First-principles data

With B3LYP+SOC, we obtain for CdO (space group No. 160) (uniaxial [0001] strain of +1%) a calculated lowest direct bandgap of 1.343 eV, an E_strain of 0.444 meV per atom and a σ (uniaxial, tension positive) of 0.852 GPa. Experiment gives unstrained CdO (rocksalt, Fm-3m) a smallest direct gap of 2.35 eV (direct optical gap).

With DFT (PBEsol), we obtain for Au3RbSi (space group No. 160) (+1.5% biaxial strain in (11-20), no Poisson relaxation) (remark: without LO-TO splitting) a highest-frequency Γ mode without LO–TO splitting of 284 cm⁻¹.